Relaxed structures from a DFT study of BN (P63mc); wurtzite structure, in shear on (10-10) along [-12-10]

They can include metastable forms, forms that only their symmetry keeps from distorting, and reference structures, such as a clean host or a free molecule. Many lattices were held, and may come from another functional.

The crystal (BN), relaxed in r2SCAN with its shear strain held at 1.4% and its other strains free:
{"group": "P2_1", "cell": {"a": 2.529, "b": 4.209, "c": 2.544, "beta": 119.39}, "sites": [["B", "2a", 0.3333, 0.9988, 0.1663], ["N", "2a", 0.3333, 0.6242, 0.1676]]}

The crystal (BN), relaxed in r2SCAN with its shear strain held at 3.5% and its other strains free:
{"group": "P2_1", "cell": {"a": 2.508, "b": 4.208, "c": 2.543, "beta": 118.44}, "sites": [["B", "2a", 0.3331, 0.9988, 0.6658], ["N", "2a", 0.333, 0.6242, 0.669]]}

The crystal (BN), relaxed in r2SCAN with its shear strain held at 7% and its other strains free:
{"group": "P2_1", "cell": {"a": 2.478, "b": 4.207, "c": 2.541, "beta": 116.78}, "sites": [["B", "2a", 0.3329, 0.9986, 0.6648], ["N", "2a", 0.3316, 0.6244, 0.6709]]}

The crystal (BN), relaxed in r2SCAN with its shear strain held at 10.5% and its other strains free:
{"group": "P2_1", "cell": {"a": 2.453, "b": 4.204, "c": 2.537, "beta": 115.02}, "sites": [["B", "2a", 0.3318, 0.9984, 0.6633], ["N", "2a", 0.33, 0.6246, 0.6727]]}

The crystal (BN), relaxed in r2SCAN with its shear strain held at 14% and its other strains free:
{"group": "P2_1", "cell": {"a": 2.434, "b": 4.201, "c": 2.534, "beta": 113.19}, "sites": [["B", "2a", 0.3317, 0.9981, 0.6622], ["N", "2a", 0.3265, 0.6249, 0.6736]]}

The crystal (BN), relaxed in r2SCAN with its shear strain held at 17.5% and its other strains free:
{"group": "P2_1", "cell": {"a": 2.42, "b": 4.196, "c": 2.53, "beta": 111.31}, "sites": [["B", "2a", 0.3303, 0.9977, 0.6597], ["N", "2a", 0.3232, 0.6253, 0.6748]]}

The crystal (BN), relaxed in r2SCAN with its shear strain held at 21% and its other strains free:
{"group": "P2_1", "cell": {"a": 2.41, "b": 4.192, "c": 2.533, "beta": 109.48}, "sites": [["B", "2a", 0.3272, 0.997, 0.1549], ["N", "2a", 0.3182, 0.626, 0.1739]]}

The crystal (BN), relaxed in r2SCAN with its shear strain held at 22.75% and its other strains free:
{"group": "P2_1", "cell": {"a": 2.409, "b": 4.19, "c": 2.54, "beta": 108.61}, "sites": [["B", "2a", 0.3236, 0.9963, 0.6495], ["N", "2a", 0.3143, 0.6267, 0.6713]]}

The crystal (BN), relaxed in r2SCAN with its shear strain held at 24.07% and its other strains free:
{"group": "P2_1", "cell": {"a": 2.409, "b": 4.189, "c": 2.547, "beta": 107.98}, "sites": [["B", "2a", 0.3201, 0.9958, 0.6446], ["N", "2a", 0.3111, 0.6272, 0.6689]]}

The crystal (BN), relaxed in r2SCAN with its shear strain held at 23.63% and its other strains free:
{"group": "P2_1", "cell": {"a": 2.41, "b": 4.19, "c": 2.55, "beta": 108.24}, "sites": [["B", "2a", 0.3198, 0.9957, 0.6438], ["N", "2a", 0.3116, 0.6273, 0.668]]}

The crystal (BN), relaxed in PBEsol with its shear strain held at 1.4% and its other strains free:
{"group": "P2_1", "cell": {"a": 2.527, "b": 4.204, "c": 2.541, "beta": 119.39}, "sites": [["B", "2a", 0.3333, 0.9987, 0.6665], ["N", "2a", 0.3333, 0.6243, 0.6678]]}

The crystal (BN), relaxed in PBEsol with its shear strain held at 3.5% and its other strains free:
{"group": "P2_1", "cell": {"a": 2.506, "b": 4.204, "c": 2.541, "beta": 118.44}, "sites": [["B", "2a", 0.3333, 0.9987, 0.6664], ["N", "2a", 0.3328, 0.6243, 0.6692]]}

The crystal (BN), relaxed in PBEsol with its shear strain held at 7% and its other strains free:
{"group": "P2_1", "cell": {"a": 2.475, "b": 4.202, "c": 2.538, "beta": 116.77}, "sites": [["B", "2a", 0.3323, 0.9986, 0.6656], ["N", "2a", 0.3323, 0.6244, 0.6719]]}

The crystal (BN), relaxed in PBEsol with its shear strain held at 10.5% and its other strains free:
{"group": "P2_1", "cell": {"a": 2.449, "b": 4.2, "c": 2.534, "beta": 115.01}, "sites": [["B", "2a", 0.3324, 0.9985, 0.6653], ["N", "2a", 0.3296, 0.6245, 0.6735]]}

The crystal (BN), relaxed in PBEsol with its shear strain held at 14% and its other strains free:
{"group": "P2_1", "cell": {"a": 2.429, "b": 4.198, "c": 2.527, "beta": 113.16}, "sites": [["B", "2a", 0.3316, 0.9982, 0.1645], ["N", "2a", 0.3268, 0.6248, 0.1752]]}

The crystal (BN), relaxed in PBEsol with its shear strain held at 17.5% and its other strains free:
{"group": "P2_1", "cell": {"a": 2.415, "b": 4.193, "c": 2.522, "beta": 111.27}, "sites": [["B", "2a", 0.3308, 0.998, 0.6634], ["N", "2a", 0.3233, 0.625, 0.6768]]}

The crystal (BN), relaxed in PBEsol with its shear strain held at 21% and its other strains free:
{"group": "P2_1", "cell": {"a": 2.405, "b": 4.187, "c": 2.516, "beta": 109.33}, "sites": [["B", "2a", 0.3295, 0.9976, 0.6617], ["N", "2a", 0.3192, 0.6254, 0.6782]]}

The crystal (BN), relaxed in PBEsol with its shear strain held at 24.5% and its other strains free:
{"group": "P2_1", "cell": {"a": 2.399, "b": 4.181, "c": 2.513, "beta": 107.39}, "sites": [["B", "2a", 0.3277, 0.9971, 0.1593], ["N", "2a", 0.3146, 0.6259, 0.1793]]}

The crystal (BN), relaxed in PBEsol with its shear strain held at 27.12% and its other strains free:
{"group": "P2_1", "cell": {"a": 2.398, "b": 4.179, "c": 2.526, "beta": 106.12}, "sites": [["B", "2a", 0.3204, 0.9962, 0.1498], ["N", "2a", 0.3075, 0.6268, 0.1743]]}

The crystal (BN), relaxed in PBEsol with its shear strain held at 26.25% and its other strains free:
{"group": "P2_1", "cell": {"a": 2.399, "b": 4.179, "c": 2.521, "beta": 106.54}, "sites": [["B", "2a", 0.3231, 0.9965, 0.6532], ["N", "2a", 0.31, 0.6265, 0.6761]]}

The crystal (BN), relaxed in RPBE with its shear strain held at 1.4% and its other strains free:
{"group": "P2_1", "cell": {"a": 2.553, "b": 4.245, "c": 2.568, "beta": 119.39}, "sites": [["B", "2a", 0.3333, 0.9989, 0.1664], ["N", "2a", 0.3333, 0.6241, 0.1677]]}

The crystal (BN), relaxed in RPBE with its shear strain held at 3.5% and its other strains free:
{"group": "P2_1", "cell": {"a": 2.531, "b": 4.245, "c": 2.567, "beta": 118.44}, "sites": [["B", "2a", 0.3334, 0.9988, 0.666], ["N", "2a", 0.3328, 0.6242, 0.669]]}

The crystal (BN), relaxed in RPBE with its shear strain held at 7% and its other strains free:
{"group": "P2_1", "cell": {"a": 2.5, "b": 4.243, "c": 2.565, "beta": 116.78}, "sites": [["B", "2a", 0.3329, 0.9987, 0.665], ["N", "2a", 0.3316, 0.6243, 0.671]]}

The crystal (BN), relaxed in RPBE with its shear strain held at 10.5% and its other strains free:
{"group": "P2_1", "cell": {"a": 2.475, "b": 4.241, "c": 2.561, "beta": 115.03}, "sites": [["B", "2a", 0.3322, 0.9985, 0.6638], ["N", "2a", 0.3297, 0.6245, 0.6728]]}

The crystal (BN), relaxed in RPBE with its shear strain held at 14% and its other strains free:
{"group": "P2_1", "cell": {"a": 2.455, "b": 4.238, "c": 2.557, "beta": 113.2}, "sites": [["B", "2a", 0.3315, 0.9982, 0.6624], ["N", "2a", 0.3268, 0.6248, 0.6741]]}

The crystal (BN), relaxed in RPBE with its shear strain held at 17.5% and its other strains free:
{"group": "P2_1", "cell": {"a": 2.441, "b": 4.235, "c": 2.553, "beta": 111.31}, "sites": [["B", "2a", 0.3303, 0.9977, 0.1604], ["N", "2a", 0.3234, 0.6253, 0.1752]]}

The crystal (BN), relaxed in RPBE with its shear strain held at 21% and its other strains free:
{"group": "P2_1", "cell": {"a": 2.431, "b": 4.23, "c": 2.551, "beta": 109.42}, "sites": [["B", "2a", 0.3284, 0.9972, 0.1573], ["N", "2a", 0.3191, 0.6258, 0.1756]]}

The crystal (BN), relaxed in RPBE with its shear strain held at 24.07% and its other strains free:
{"group": "P2_1", "cell": {"a": 2.428, "b": 4.227, "c": 2.564, "beta": 107.91}, "sites": [["B", "2a", 0.3223, 0.9961, 0.6484], ["N", "2a", 0.3122, 0.6269, 0.6711]]}

The crystal (BN), relaxed in RPBE with its shear strain held at 23.63% and its other strains free:
{"group": "P2_1", "cell": {"a": 2.43, "b": 4.227, "c": 2.566, "beta": 108.17}, "sites": [["B", "2a", 0.322, 0.9961, 0.1479], ["N", "2a", 0.3126, 0.6269, 0.1704]]}

The crystal (BN), relaxed in RPBE with its shear strain held at 22.75% and its other strains free:
{"group": "P2_1", "cell": {"a": 2.429, "b": 4.228, "c": 2.558, "beta": 108.56}, "sites": [["B", "2a", 0.3248, 0.9966, 0.6523], ["N", "2a", 0.3153, 0.6264, 0.6732]]}
